Calculated properties

crystal & space group & case & method & result \\
\hline
Co2PdNi & R-3m & -3% biaxial strain in the (0001) plane, other dimensions held & PBEsol & average nearest-neighbor distance ⟨d_NN⟩ 2.425 Å; minimum first-shell distance around Pd 2.477 Å; longest Pd bond length in the first coordination shell 2.798 Å \\
Pt3Cu & P-6m2 & on the lattice of Co3Cu & PBEsol & average nearest-neighbor distance ⟨d_NN⟩ 2.384 Å; mean distance between the platinum site and the 12 closest atoms 2.485 Å \\
Pd1 Pt1 V6 & P4/mmm, tetragonal & +1% biaxial strain in (001), no Poisson relaxation & PBE & average nearest-neighbor distance ⟨d_NN⟩ 2.645 Å; minimum first-shell distance around Pd 2.646 Å; longest Pd bond length in the first coordination shell 3.217 Å \\
elpasolite Cs2LiLaCl6 & Fm-3m & +0.75% shear strain between [001] and [110] & PBEsol & average nearest-neighbor distance ⟨d_NN⟩ 2.808 Å; minimum first-shell distance around La 2.741 Å; longest La bond length in the first coordination shell 2.741 Å \\
Se1 Sn2 Te1 & R-3m, rhombohedral & using the Ge₂SeTe cell parameters & PBE & average nearest-neighbor distance ⟨d_NN⟩ 2.885 Å; mean distance between the tin site and the 6 closest atoms 2.921 Å \\
Hf2 O8 Si1 Zr1 & Pmm2, orthorhombic & using the Hf₂ZrTiO₈ cell parameters & PBEsol & average nearest-neighbor distance ⟨d_NN⟩ 2.000 Å; mean distance between the silicon site and the 4 closest atoms 1.939 Å \\
argentic oxide (AgO) & P4₂/mmc, tetragonal & +1.5% biaxial strain in (001), no Poisson relaxation & PBEsol & average nearest-neighbor distance ⟨d_NN⟩ 2.135 Å; minimum first-shell distance around Ag 2.135 Å; longest Ag bond length in the first coordination shell 2.135 Å \\
As3 Ga4 N1 & Cmmm, orthorhombic & using the In₄NAs₃ cell parameters & PBE & average nearest-neighbor distance ⟨d_NN⟩ 2.422 Å; mean distance between the gallium site and the 6 closest atoms 2.798 Å \\
Cs1 Hg4 K3 Sb4 & P2/m, monoclinic & [100] axis strained by +4.5%, remaining dimensions unchanged & PBE & average nearest-neighbor distance ⟨d_NN⟩ 3.231 Å; minimum first-shell distance around Hg 2.882 Å; longest Hg bond length in the first coordination shell 2.924 Å \\
La1 Y1 & P-6m2, hexagonal & +3.6% biaxial strain in (0001), no Poisson relaxation & PBEsol & average nearest-neighbor distance ⟨d_NN⟩ 3.619 Å; minimum first-shell distance around Y 3.619 Å; longest Y bond length in the first coordination shell 3.741 Å \\
S1 Sb8 Se6 Te5 & - & nanosheet, +1% in-plane biaxial strain & LDA & average nearest-neighbor distance ⟨d_NN⟩ 2.732 Å; vertical height h between the lowest and highest atoms 11.15 Å; minimum first-shell distance around Te 2.827 Å; longest Te bond length in the first coordination shell 3.306 Å \\
Lu2 O7 Zr2 & Fd-3m, cubic & using the Sc₂Zr₂O₇ cell parameters & PBEsol & average nearest-neighbor distance ⟨d_NN⟩ 2.084 Å; mean distance between the lutetium site and the 8 closest atoms 2.333 Å \\
Hf2 Se6 Ta1 & P-3m1, trigonal & +4.5% [11-20]/[1-100] shear strain & rev-vdW-DF2 & average nearest-neighbor distance ⟨d_NN⟩ 2.636 Å; minimum first-shell distance around Ta 2.623 Å; longest Ta bond length in the first coordination shell 2.652 Å \\
As1 Cu1 K2 & Cmcm, orthorhombic & -2.25% biaxial strain in (001), no Poisson relaxation & PBE & average nearest-neighbor distance ⟨d_NN⟩ 2.849 Å; minimum first-shell distance around Cu 2.346 Å; longest Cu bond length in the first coordination shell 2.346 Å \\
Bi1 Sb3 Se1 Te5 & Cm, monoclinic & +2.4% biaxial strain in (010), no Poisson relaxation & PBE+D3(BJ) & average nearest-neighbor distance ⟨d_NN⟩ 2.994 Å; minimum first-shell distance around Sb 2.846 Å; longest Sb bond length in the first coordination shell 3.256 Å \\
HfWO4 & Pc & +2.25% shear strain between [001] and [010] & r2SCAN & average nearest-neighbor distance ⟨d_NN⟩ 2.045 Å; minimum first-shell distance around W 1.977 Å; longest W bond length in the first coordination shell 2.185 Å \\